Computed values

With HSE, we obtain for vanadium (V, which isn't a vacancy) on C's site in C [Fd-3m] (charge 0, spin 1/2, about D2d symmetry, nucleus: C with 4 C at 1.50 to 1.56 Å, 2.58 Å from the atom with the most spin, mean of 8 alike) a ¹³C hyperfine A-tensor eigenvalue closest to zero of 20.4 MHz, an intermediate-magnitude principal value of the ¹³C hyperfine tensor of 20.6 MHz, an A(¹³C) principal value (largest in magnitude) of 26.1 MHz and a core polarisation term of the ¹³C isotropic HFCC of -0.88 MHz.